crystal & system & functional & remark & result \\
\hline
gas-phase ion-pair formation e⁻ + PMe2(NHMe) → PMe(NHMe)⁺ + CH3⁻ + e⁻ & - & B2GP-PLYP-D3(BJ)//ωB97X-D3(BJ) & not checked against measurements & 0 K thermochemical limit for the reaction 9.27 eV \\
cleavage of hydrogen from surface-bound CH$_{3}$, with CH$_{2}$ and H both staying adsorbed, on Mo$_{3}$Si(110) terminated by silicon & - & harmonic transition-state theory on r2SCAN+rVV10//rev-vdW-DF2 & the same calculation in rev-vdW-DF2 missed its lab check on barriers & base-10 logarithm of the forward reaction rate constant in s⁻¹ at 200 °C 3.1; base-10 logarithm of the forward reaction rate constant in s⁻¹ at 300 °C 4.6; base-10 logarithm of the forward reaction rate constant in s⁻¹ at 400 °C 5.7; log10 of the reverse rate coefficient in s⁻¹ per surface site at 300 °C, for unit coverages of the reacting species 10.8 \\
the reaction MoH(Cp)* → Mo(Cp)* + H* on Mo/N-terminated β-Mo2N(001) & - & r2SCAN+rVV10//rev-vdW-DF2 & this method puts whole depositions too far uphill & energy of reaction with all species adsorbed separately 0.37 eV \\
bare (100)-oriented TiN surface & ordered monolayer of the phosphonic acid C6H7O3P (R-PO(OH)2 → RPO3H* + ½ H2, R = phenyl), coverage 3.74 molecules nm⁻², 1 per surface cell & optB88-vdW on rev-vdW-DF2 geometries & not checked against measurements; noisy by about 0.05 eV & substrate work function before coating 3.20 eV \\